{"formula": "AlNaRb2F6", "sg": "P-3m1", "xc": "PBEsol", "mean electron effective mass [m_e]": 0.58}
{"formula": "Zn2Cd3S4Se", "sg": "R3m", "xc": "r2SCAN+D3(BJ)-ATM", "mean electron effective mass [m_e]": 0.15}
{"formula": "barium aluminum tantalate", "sg": "Fm-3m", "xc": "r2SCAN", "mean electron effective mass [m_e]": 0.93}
{"formula": "PtCa2Se", "sg": "P4/mmm", "xc": "r2SCAN", "remark": "doubtful: two programs disagree under PBEsol", "mean electron effective mass [m_e]": 0.18}
{"formula": "Rb4SeTe", "sg": "R-3m", "xc": "r2SCAN+D4", "mean electron effective mass [m_e]": 0.32}
{"formula": "Sc2Hf2O7", "sg": "C2/m", "xc": "TASK", "mean electron effective mass [m_e]": 2.01}
{"formula": "CaRb2Br2I2", "sg": "I4/mmm", "xc": "rev-vdW-DF2", "mean electron effective mass [m_e]": 0.32}
{"formula": "Ge6Se2Te3S", "sg": "C2", "xc": "TASK", "remark": "doubtful", "mean electron effective mass [m_e]": 0.21}
{"formula": "ZnCdMgSe3", "sg": "Cm", "xc": "PBEsol", "mean electron effective mass [m_e]": 0.12}
{"formula": "In2Mg3Se6", "sg": "R3", "xc": "PBEsol", "mean electron effective mass [m_e]": 0.15}
{"formula": "AgNaF2", "sg": "P21/m", "xc": "optB86b-vdW", "mean electron effective mass [m_e]": 0.59}
{"formula": "CuRb5Sb2", "sg": "R-3m", "xc": "PBEsol", "mean electron effective mass [m_e]": 0.18}
{"formula": "ScNaSSe", "sg": "P3m1", "xc": "PBEsol", "mean electron effective mass [m_e]": 1.18}
{"formula": "HfCaN2", "sg": "I-42d", "xc": "LAK", "mean electron effective mass [m_e]": 0.54}
{"formula": "Zn5MgTe6", "sg": "P3m1", "xc": "GLLB-SC", "mean electron effective mass [m_e]": 0.11}
{"formula": "YNa2AsO4", "sg": "P2/m", "xc": "r2SCAN", "mean electron effective mass [m_e]": 0.47}
{"formula": "Hg3Pb2Te5", "sg": "I-4m2", "xc": "LDA", "mean electron effective mass [m_e]": 0.40}
{"formula": "LaKSeTe", "sg": "R3m", "xc": "r2SCAN", "mean electron effective mass [m_e]": 0.63}
{"formula": "SrBa2O3", "sg": "P-3m1", "xc": "r2SCAN", "mean electron effective mass [m_e]": 0.52}
{"formula": "Na2H2S", "sg": "C2/c", "xc": "PBEsol", "remark": "doubtful", "mean electron effective mass [m_e]": 0.42}
{"formula": "Ga2Tl2STe3", "sg": "P3m1", "xc": "HSE06+D3(BJ)", "remark": "doubtful: the gap is so narrow that the bands may be inverted", "mean electron effective mass [m_e]": 0.06}
{"formula": "MgSb2", "sg": "I4122", "xc": "r2SCAN", "mean electron effective mass [m_e]": 0.22}
{"formula": "Bi2MgCaRb2", "sg": "P-4m2", "xc": "SOGGA", "mean electron effective mass [m_e]": 0.09}
{"formula": "SnSi3S4Te4", "sg": "P1", "xc": "r2SCAN+D3(BJ)", "mean electron effective mass [m_e]": 1.00}
{"formula": "LaSeS", "sg": "Cm", "xc": "r2SCAN+SOC", "mean electron effective mass [m_e]": 0.59}
{"formula": "ZnRb2GeS4", "sg": "I-42m", "xc": "PBEsol", "mean electron effective mass [m_e]": 0.64}
{"formula": "BaCaZnAs2", "sg": "Cmc21", "xc": "r2SCAN", "mean electron effective mass [m_e]": 0.31}
{"formula": "ScCsTe2", "sg": "C2/c", "xc": "PBEsol", "mean electron effective mass [m_e]": 1.66}
{"formula": "SnInNaO4", "sg": "I-4", "xc": "r2SCAN", "mean electron effective mass [m_e]": 0.39}
{"formula": "Rb2KCsTe2", "sg": "P-3m1", "xc": "r2SCAN-L", "mean electron effective mass [m_e]": 0.27}
{"formula": "ZnCa2O3", "sg": "P21/m", "xc": "AK13", "mean electron effective mass [m_e]": 0.56}
{"formula": "In2Ga5P7", "sg": "R3m", "xc": "r2SCAN", "mean electron effective mass [m_e]": 0.15}